First-principles data

- magnesium indium titanium sulfide (Mg2InTi3S8) (R-3m): r²SCAN volume 20.6 Å³ per atom
- Ag5(PO4)Te (P4/nmm): r²SCAN field gradient Vzz (Te) 12.3 ×10²¹ V/m², field gradient's asymmetry (Te) 0.00
- barium bismuth cadmium oxide (Ba3Bi2CdO9) (P-3m1): r²SCAN absorption of a small sphere in water (400 to 700 nm) 6.4 μm²/μm³, absorption of a small sphere in water (700 to 1350 nm) 3.8 μm²/μm³
- molybdenum oxide (MoO3) (P6/mmm): r²SCAN mean electron effective mass 0.28 electron masses
- sodium nickel gallium oxide (Na3Ni2GaO6) (C2/m): r²SCAN+U formation energy -1.61 eV per atom
- Nb6CrGa intermetallic (Pm-3): r²SCAN mean Bader charge (Nb) 0.23 e, mean Bader charge (Cr) -0.35 e, mean Bader charge (Ga) -1.01 e
- Ba3Y2H2O5 (Imm2): r²SCAN + SOC valence spin splitting 2 meV, conduction spin splitting 0.00 meV
- CeFe2TiO6 (P21/c): r²SCAN+U energy above hull 136 meV/atom, density 5.67 g/cm³
- Y2RhIr intermetallic (P4/mmm): r²SCAN net magnetic moment 0.04 μB per atom
- Ta3Nb2Pt (P4/mmm): r²SCAN elastic constant (C11) 283 GPa, elastic constant (C12) 197 GPa, elastic constant (C13) 162 GPa, elastic constant (C33) 320 GPa, elastic constant (C44) 54.3 GPa, elastic constant (C66) 53.6 GPa
- silver manganese selenide (Ag8MnSe6) (Pmn21): r²SCAN mean Bader charge (Ag) 0.31 e, mean Bader charge (Mn) 1.08 e, mean Bader charge (Se) -0.59 e
- C18H14FN3O2S2 (P-1): r²SCAN+rVV10 theoretical least direct gap 2.84 eV
- NiPt3 intermetallic (R-3m): r²SCAN magnetisation 0.34 T, spin polarisation at Fermi level 19 %
- Sr3Ir2Ga3 intermetallic (Cmcm): r²SCAN states at the Fermi level per eV per atom of its element (Sr 4d) 0.47, states at the Fermi level per eV per atom of its element (Ir 5d) 0.54, states at the Fermi level per eV per atom of its element (Ga 4s) 0.037, states at the Fermi level per eV per atom of its element (Ga 4p) 0.63
- Mg5AgSn4 intermetallic (P4/mmm): r²SCAN plasma frequency 8.22 eV, rms Fermi velocity 12.2 ×10⁵ m/s, resistivity times mean free path 9.47 ×10⁻¹⁶ Ω m², lowest plasma frequency 5.91 eV, highest plasma frequency 9.16 eV, resistivity times mean free path along best axis 8.13 ×10⁻¹⁶ Ω m²
- ZnC4N6 (Pnma): HSE06 theoretical band gap 6.10 eV